TaIrSi [F-43m] | TPSS | calculated bandgap 0.80 eV
vanadium germanide (V5Ge) [No. 65] | r2SCAN | calculated bandgap 0.00 eV
YScInGaN4 [No. 6] | HSE06 | calculated bandgap 1.99 eV
Nb-Ga compound NbGa [No. 65] | HSE12 | calculated bandgap 0.00 eV